{"compound": "ScCo₂B₄", "space_group": "Immm, no. 71", "method": "r2SCAN", "plasma energy [eV]": 2.75, "square root of the mean-square Fermi velocity [×10⁵ m/s]": 2.72, "figure of merit ρ0λ [×10⁻¹⁶ Ω m²]": 18.8, "minimum plasma frequency [eV]": 1.58, "maximum plasma frequency [eV]": 3.78, "ρλ product along the best axis [×10⁻¹⁶ Ω m²]": 10.0}
{"compound": "TaMo2", "space_group": "P-3m1", "method": "r2SCAN", "mean net atomic charge of Ta from Bader analysis [e]": 0.59, "mean net atomic charge of Mo from Bader analysis [e]": -0.29}
{"compound": "ZnNiPuO₆", "space_group": "C2/c, no. 15", "method": "r²SCAN+U shifted to the HSE06 gap", "refractive index at 18° from [001] at a wavelength of 589 nm": 2.68, "refractive index at 589 nm in a direction 19° from the a axis": 2.98, "n (E ∥ b, λ = 589 nm)": 3.25}
{"compound": "Rh₄InBi₁₂", "space_group": "Im3̄, no. 204", "method": "r²SCAN+rVV10", "mean atomic volume [Å3/atom]": 27}
{"compound": "SrMg₉In₃", "space_group": "C2/m, no. 12", "method": "r2SCAN", "reflectivity (450 nm) [%]": 79, "reflectivity (550 nm) [%]": 79, "reflectivity (633 nm) [%]": 78, "reflectivity (650 nm) [%]": 78}
{"compound": "Mg₄Al₃", "space_group": "P6/mmm, no. 191", "method": "r2SCAN", "unscreened free-carrier plasma energy ħω_p [eV]": 8.04, "lowest of the three principal unscreened plasma energies [eV]": 7.31, "lowest plasmon excitation energy [eV]": 12.93, "quasi-static Q_LSPR (−ε1/ε2) at 633 nm": 2.3, "total solar absorptance of an opaque surface [%]": 12, "light transmittance τv of a 10 nm layer [%]": 19}
{"compound": "Zr₂PdZn₆", "space_group": "P3̄m1, no. 164", "method": "r2SCAN", "real part of the dielectric function at 633 nm": -4.8, "imaginary relative permittivity (2nk) at 633 nm": 16}
{"compound": "LiMgSbO₄", "space_group": "Imma, no. 74", "method": "r2SCAN", "a-axis hole effective mass [m_e]": 2.0, "effective hole mass along the crystallographic c axis [m_e]": 12, "b-axis hole effective mass [m_e]": 18}
{"compound": "Bi(SeO₃)Cl", "space_group": "P2₁2₁2₁, no. 19", "method": "r2SCAN", "B/G": 1.32, "longitudinal elastic wave velocity (vl) [km s⁻¹]": 2.95, "shear wave velocity [km s⁻¹]": 1.81, "average sound velocity [km s⁻¹]": 2.00, "Debye temperature [K]": 224, "glass limit of κ_lat [W m-1 K-1]": 0.52}
{"compound": "MgMoF₆", "space_group": "R3̄, no. 148", "method": "r²SCAN+U shifted to the HSE06 gap", "refractive index for 589 nm light polarised normal to the c axis": 1.57, "RI at 589 nm (along c)": 1.59}
{"compound": "Na₆CuF₁₂", "space_group": "R3̄, no. 148", "method": "r2SCAN", "effective mass of conduction electrons within the a–b plane [m_e]": 4.2, "me*[001] [m_e]": 3.0}
{"compound": "Zr₂NiRhCu₂In₂", "space_group": "P4̄m2, no. 115", "method": "r2SCAN", "formation energy [eV atom⁻¹]": -0.4}